Computed values

Task: estimate the PBE0-D3(BJ) on r2SCAN+rVV10 geometries result for the reaction B-N + H2 → B-H + H-N of one molecule with one B-N bond in amorphous Si28B24N54C8H10 cell representing SiBCN with 8 at.% H (at one 1.49 Å bond picked as typical, with the attacked B bonded to 2 N and 1 C, and the leaving N to 1 B and 2 Si at angles of 104° and 129° to the bond) (remark: the same calculation in r2SCAN+rVV10 missed its lab check on reaction energies; the glass is a bond-switching model; this glass's gap and easiest reactions may be those of defects).
Answer: energy change on reaction, starting from the free gas and the gas-free glass (negative when favoured) 0.24 eV